Simulation summary

HSE06 run on MgO (space group Fm-3m), Ti on Mg's site next to a vacancy of O, in its lowest form at each charge (remark: the supercell may bias an open shell's anisotropy; not checked against measurements) finished: change in formation energy at a hydrostatic volume change of -1.5% (charge +1, Fermi level at the valence band top) = 51 meV, change in formation energy at a hydrostatic volume change of +1.5% (charge +1, Fermi level at the valence band top) = -52 meV, change in formation energy at -2% biaxial strain in the (001) plane in the most favourable orientation (charge +1, Fermi level at the valence band top) = 111 meV, change in formation energy at +2% biaxial strain in the (001) plane in the most favourable orientation (charge +1, Fermi level at the valence band top) = -123 meV, change in formation energy at -1% strain under uniaxial stress along [110] in the most favourable orientation (charge +1, Fermi level at the valence band top) = 48 meV, change in formation energy at +1% strain under uniaxial stress along [110] in the most favourable orientation (charge +1, Fermi level at the valence band top) = 10 meV
r2SCAN ΔSCF on r2SCAN+rVV10 geometries run on OH-terminated m-HfO2(-111) (terminal OH: 2.3 nm⁻², bridging OH: 2.3 nm⁻²), C atom (in C13H17HfO; bonded to 3 C and Hf; one of 2 alike) of the adsorbed product of the step O-H* + Hf(MeCp)2Me(OMe) → O-Hf(MeCp)2(OMe)* + CH4, coverage 0.76 × 10¹⁴ cm⁻² (remark: not checked against measurements; the product may have lower forms) finished: core-level C 1s binding-energy shift (relative to C bonded to 3 C and Hf in gaseous Hf(MeCp)2Me(OMe)) = -0.07 eV
r2SCAN run on amorphous In-Ga mixed oxide with a molar In-to-Ga ratio of 1:2, O atom (bonded to 2 In and 1 Ga; 2.94 Å from the defect) at an O vacancy holding two H (charge 0; as two H on metals; the missing O was bonded to 1 In and 2 Ga; nearest metals Ga at 2.0 Å, Ga at 2.2 Å, In at 2.3 Å, Ga at 2.8 Å and Ga at 3.5 Å) (remark: such values missed their lab check; a learned potential made the glass) finished: quadrupole coupling C_Q of ¹⁷O = 4.23 MHz, field-gradient asymmetry η = 0.87
CCSD(T)//ωB97X-D3(BJ) run on gas-phase dissociative ionization e⁻ + GeMe2(iPr) → GeMe(iPr) + CH3⁺ + 2 e⁻ (remark: not checked against measurements) finished: thermochemical threshold energy at 0 K = 11.91 eV
DD-RSH-CAM run on rhombohedral lanthanum aluminum oxide, Fe-on-Al substitution (FeAl) (remark: this method missed its lab check on levels) finished: zero phonon line (hole capture at charge -1) = 4.81 eV, relaxation energy (hole capture at charge -1) = 1.13 eV, mean phonon energy (hole capture at charge -1) = 81 meV, lower bound on the Huang Rhys factor (hole capture at charge -1) = 14.1, classical barrier to nonradiative capture (hole capture at charge -1) = 2.99 eV, emission peak if radiative (hole capture at charge -1) = 3.68 eV
r2SCAN run on amorphous Ga2O3, O atom (bonded to 3 Ga; 3.40 Å from the defect) at an O vacancy (charge +2; the missing O was bonded to 3 Ga; nearest metals Ga at 1.7 Å, Ga at 2.1 Å, Ga at 2.8 Å, Ga at 3.1 Å and Ga at 3.6 Å) (remark: such values missed their lab check; a learned potential made the glass; includes a lasting rearrangement of the glass) finished: quadrupole coupling C_Q of ¹⁷O = 5.39 MHz, field-gradient asymmetry η = 0.30
HSE06 run on bixbyite In2O3 (space group Ia-3), Co on In's site, on the In site with 6 O neighbours at a mean 2.18 Å, net spin 4 μB at charge 0 and 3 μB at charge -1 (remark: the carrier changes its orbital on the way; a real capture probably passes through an excited state; the host also self-traps holes; from an extrapolated curve; such barriers missed their lab check, and real ones can be far lower) finished: classical capture barrier from the configuration-coordinate curves (hole capture at charge -1) = 0.39 eV
ωB97M-V//r2SCAN+rVV10 run on fluorinated monoclinic ZrO2(-111), with 18.0 F per nm², ligand transfer F* + AlCl(CH3)2 → Cl* + AlF(CH3)2, which hands Cl to a top Zr atom (originally bonded to 5 F and 3 O; already with 1 Cl in place of as many F), 1.33 nm² cell (remark: r2SCAN+rVV10 missed its lab check on barriers; a lower path may exist; a more strongly bound state lies off this path; the ligand ends on another atom; the starting surface has a lower form; the surface is metastable, as it has a lower form) finished: overall barrier (largest rise from any state to a later one, desorption included) = 1.59 eV
r2SCAN run on Si2N2O (space group Cmc21), Bi on Si's site, net spin 1 μB at charge -2 and 0 μB at charge -3, in a metastable form at charge -2 (remark: it has rearranged away from the named sites; one charge is never the lowest (negative U); the same atoms are lower as another defect; one vibration describes it poorly; such values missed their lab check) finished: Huang Rhys factor (charge -2, from the geometry of charge -3) = 64, effective phonon energy (charge -2, along the -2/-3 configuration coordinate) = 13 meV, Huang Rhys factor (charge -3, from the geometry of charge -2) = 86, effective phonon energy (charge -3, along the -2/-3 configuration coordinate) = 19 meV, emission width at 0 K (hole capture at charge -3) = 0.44 eV
RPBE on r2SCAN geometries run on tetragonal TiTaN2 (space group I41/amd), Pd-on-N substitution (PdN), ordered alloy (remark: not checked against measurements) finished: solution energy (against bulk Pd and N2) = 5.20 eV
RPBE on r2SCAN geometries run on restructured variant of non-crystalline Si3N4 carrying both NH and F, one impact of a neutral 25 eV Br atom, normal incidence, aimed 0.1 Å from the highest Si atom, on a line passing 0.69 Å from an F 0.6 Å above the top and 0.10 Å from an Si 0.8 Å below the top, slab at 0 K, at the moment of greatest force on the projectile (remark: not checked against measurements; one trajectory, not a mean; a learned potential made the glass) finished: potential energy (relative to the slab at rest and the projectile far away) = 5.38 eV
RPBE ΔSCF on r2SCAN+rVV10 geometries run on Ir(111)-(2×2) with 0.25 ML of O in fcc sites, Co atom (bonded to 7 C, and to Ir of the surface) of intact adsorbed CoCp(CO)2, coverage 0.98 × 10¹⁴ cm⁻² (remark: not checked against measurements; at best metastable, as a reacted form is lower; a bond of the surface opens; less sure for a transition metal in a compound) finished: core-level Co 2p3/2 binding-energy shift (relative to Co bonded to 7 C in gaseous CoCp(CO)2, after adding the adsorbate-free surface's work function) = -1.88 eV
r2SCAN run on Ni_Al at the (211) twin boundary in θ-CuAl2, number of solute atoms per unit GB area = 1.36 nm⁻² (remark: may include another fault beside the boundary) finished: shortest Ni-Al distance = 2.46 Å, shortest Ni-Cu distance = 2.49 Å, expansion normal to the boundary, relative to the clean one = -0.05 Å
r2SCAN with a full core hole run on amorphous In-Zn mixed oxide with a molar In-to-Zn ratio of 1:2, O atom (neighbours Zn at 1.93 Å (which has 4 O), Zn at 1.96 Å (4 O), In at 2.17 Å (6 O), In at 2.35 Å (6 O)), quenched, defect-free, sample ID 3, 1 eV broadening applied, energy calibrant: measured ZnO peak (remark: such values missed their lab check; a learned potential made the glass) finished: onset of the O K-edge absorption (where the cross-section reaches 0.25 Mb) = 531.57 eV, centroid of the O K-edge absorption (over 528 to 548 eV) = 538.59 eV, peak energy of the O K-edge absorption (1st of 4 peaks) = 533.5 eV, peak energy of the O K-edge absorption (2nd of 4 peaks) = 536.7 eV, peak energy of the O K-edge absorption (3rd of 4 peaks) = 538.5 eV, peak energy of the O K-edge absorption (4th of 4 peaks) = 543.4 eV
rev-vdW-DF2 run on reaction Rh(cyclo[CCH2CH2CHCHCH2CH2CH])(Cp)* → Rh(Cp)* + cyclo[CCH2CH2CHCHCH2CH2CH]* on Rh(100) (remark: this method missed its lab check; an adsorbate's ring lies on the surface, and has nearly left its metal; the barrier may be too low, as DFT didn't follow the whole path; the barrier may be far too high, as the path may not begin at the reactant's lowest pose) finished: activation barrier from the adsorbed reactant = 0.92 eV
RPBE//rev-vdW-DF2 run on surface reaction IrCl3* → IrCl2* + Cl* over IrSi(011), Si-terminated, axes b < a < c, with a preadsorbed H density of 12.7 per nm², slab cell with a surface area of 1.57 nm² (remark: the barrier may be too high, as the path starts above the reactants' lowest state; no saddle, and the path may rise further) finished: energy of the proposed path's top relative to the gas-phase reactant = -1.65 eV